DFT results

formula; system; functional; remark; result
M-phase (P21/c) ZrO₂ (011) film with 12 layers of metal ions and vacuum on both sides; pristine surface; r2SCAN+rVV10; not checked against measurements; "mean QTAIM charge of the cations in cation plane 1 from the surface (top and bottom averaged) 2.60 e; mean QTAIM charge of the cations in cation plane 2 from the surface (top and bottom averaged) 2.66 e; mean QTAIM charge of the cations in cation plane 3 from the surface (top and bottom averaged) 2.67 e; mean QTAIM charge of the cations in cation plane 4 from the surface (top and bottom averaged) 2.67 e; mean QTAIM charge of the cations in cation plane 5 from the surface (top and bottom averaged) 2.67 e; mean QTAIM charge of the cations in cation plane 6 from the surface (top and bottom averaged) 2.67 e"
cassiterite (SnO₂); interstitial Au atom; DD-RSH-CAM + a hydrogenic model with r2SCAN's band mass; "a lower state may be missing; spin-orbit coupling matters here, and is left out; less sure for a partly filled d or f shell; the host's gap may be too wide; this method missed its lab check"; "(+1/0) defect level above the top of the valence band 4.12 eV; (+1/0) defect level below the bottom of the conduction band 0.03 eV"